First-principles data

Task: estimate the optB86b-vdW result for a Sb dopant on a S site (Sb_S) (site 4 of 4) in Sn3VS4Te4 [#156] (substituted fraction x = 1/12) (remark: doubtful: it includes the strain energy of another functional's geometry).
Answer: substitution energy 1.63 eV

Q: What does hybrid DFT (HSE06) give for a Mg dopant on a Sr site (MgSr) (4-fold site) in strontium hafnate (SrHfO3) [#63] (12.5% Mg doping)?
A: The lattice constant a is 8.074 Å, the lattice constant b is 8.139 Å, the lattice constant c is 8.141 Å, the mean distance from the doped site to its 4 nearest neighbours is 2.164 Å and the change in volume per atom is -2.247 %.

Q: What does DFT (r2SCAN) give for D0c AlPt3?
A: The density of states within about 0.4 eV of the Fermi level is 0.482 states/eV per atom.

Task: estimate the DFT (LDA) result for a (001) film of PdIrHf2 (around 9 Å in thickness, indices relative to the ordered structure's axes).
Answer: density of states within about 0.2 eV of the Fermi level 0.686 states/eV per atom

Task: estimate the rVV10 result for a Si dopant on a Se site (SiSe) (site 2 of 4) in 4Hc-tantalum diselenide [#186] (3.12% Si doping).
Answer: density of states within about 0.4 eV of the Fermi level 0.637 states/eV per atom

Task: estimate the DFT-PBEsol result for the (110) surface of PdCuZnAl [P4mm] (6.4 Å film) (remark: doubtful).
Answer: density of states within about 0.2 eV of the Fermi level 0.396 states/eV per atom

Q: What does DFT (r2SCAN) give for a neutral Te vacancy (site 1 of 4) in CdZnSeTe [P1] (32-atom cell, from the pure elements)?
A: The defect formation energy is 3.01 eV.

Task: estimate the DFT (LDA) result for Rh3Zr2Hf [#71] (remark: doubtful: it includes the strain energy of another functional's geometry).
Answer: energy of formation -0.86 eV per atom

Q: What does DFT (r2SCAN) give for GeSiO4 [Pc]?
A: The calculated widest gap near the Fermi level is 5.056 eV and the calculated gap between filled and empty levels is 5.056 eV.

Task: estimate the PET-OMAD-S (machine-learned potential) result for the (100) surface of ScTiN [Pnma] (8.0 Å film) (remark: doubtful: the cells may differ in a second way, such as a distortion that only some of them made, so their differences needn't come from the stated change).
Answer: surface energy 1.73 J/m²

Task: estimate the hybrid DFT (HSE06) result for Mo3Ta3C4 (110) [#99] (6.6 Å thin film).
Answer: work function 3.97 eV

Task: estimate the SCAN+rVV10 result for neutral interstitial Ag (Ag_i) in SnAg2SiTe4 [#42] (32-atom cell, μi = μi(pure element)) (remark: doubtful: it includes the strain energy of another functional's geometry).
Answer: defect formation energy 0.98 eV

Q: What does DFT (LDA) give for a neutral Ge monovacancy (VGe) in Ti4GeSi [#124] (24-atom cell, μi = μi(pure element)) (remark: doubtful: it includes the strain energy of another functional's geometry)?
A: The defect formation energy is 3.25 eV.

Q: What does hybrid DFT (HSE06) give for the (001) surface of PbO2 [Pnnm] (8.5 Å film)?
A: The electron affinity is 6.65 eV.

Q: What does rVV10 give for B2 RuV (110) [#221] (10.5 Å thin film) (remark: doubtful: it includes the strain energy of another functional's geometry)?
A: The surface energy is 2.47 J/m².

Task: estimate the hybrid DFT (HSE06) result for the (100) surface of IrCo2Pt [P4/nmm] (7.4 Å film) (remark: doubtful).
Answer: work function 4.72 eV

Task: estimate the GAM result for the (001) surface of Ca2Ni2Ga3 [C2/m] (12.3 Å film).
Answer: density of states within about 0.2 eV of the Fermi level 0.643 states/eV per atom

Q: What does DFT (r2SCAN) give for the (010) surface of AuAg5Zn6 [Cmmm] (13.1 Å film)?
A: The mean distance to the nearest neighbour is 2.658 Å, the distance between the film's outermost nuclei is 11.76 Å and the shortest distance between two atoms is 2.647 Å.

Q: What does DFT-PBEsol give for BiPr2O2 (101) [#139] (7.6 Å thin film)?
A: The mean distance to the nearest neighbour is 2.432 Å, the distance between the film's outermost nuclei is 5.960 Å and the shortest distance between two atoms is 2.172 Å.

Q: What does DFT (r2SCAN) give for Eu substituting for In (site 2 of 2) in InGa2N2As [P3m1] (1 in 8) (remark: doubtful)?
A: The net spin moment of the cell is 6.605 μB and the largest spin moment on one atom is 6.317 μB.

Q: What does r2SCAN+SOC give for CaBa (001) [#129] (9.0 Å thin film) (remark: doubtful: it includes the strain energy of another functional's geometry)?
A: The surface energy is 0.32 J/m².

Q: What does optB86b-vdW give for L21 AlRh2Mn (110) (6.3 Å thin film)?
A: The work function is 4.75 eV.

Q: What does LAK give for SiSTe [P21/c]?
A: The hole mass (harmonic mean over directions) is 1.433 m_e and the median energy of the optical transitions is 5.842 eV.

Q: What does HISS give for a Nb dopant on a Ta site (NbTa) in AlTa4Ge [#124] (substituted fraction x = 1/16)?
A: The density of states within about 0.4 eV of the Fermi level is 0.408 states/eV per atom.

Task: estimate the DFT (r2SCAN) result for SnIn2O5 [#63].
Answer: energy of formation -1.80 eV per atom

Task: estimate the r2SCAN+rVV10 result for Ti2CoS4 (001) [#12] (10.2 Å thin film).
Answer: density of states within about 0.2 eV of the Fermi level 0.536 states/eV per atom

Q: What does DFT-PBEsol give for a Mg dopant on an Ag site (MgAg) (5-fold site) in Al4InAg3La2 [#115] (substituted fraction x = 1/12)?
A: The density of states within about 0.4 eV of the Fermi level is 0.466 states/eV per atom.

Task: estimate the DFT-PBEsol result for Cu4Si [#87].
Answer: energy of formation -0.09 eV per atom

Q: What does DFT-PBEsol give for a (110) film of YInBi2 (about 9 Å thick, with Sc for the outermost Y)?
A: The work function is 3.97 eV.

Q: What does PET-OMat-S (machine-learned potential) give for KCuHfS3 [Cmcm]?
A: The energy of formation is -1.29 eV per atom.

Q: What does DFT-PBEsol give for In7Ir2Ca (100) [#139] (9.1 Å thin film)?
A: The work function is 4.10 eV.

Task: estimate the hybrid DFT (HSE06) result for a (001) film of In6Ir4Ba (≈10-Å-thick layer with the outermost In substituted by Ga, indices in the ordered crystal's lattice basis).
Answer: calculated band gap 0.00 eV